Within PET-OMat-S (machine-learned potential), monoclinic Ge5 S1 Se2 Te2 in Cm is found to have a heat of formation of -0.2 eV atom⁻¹.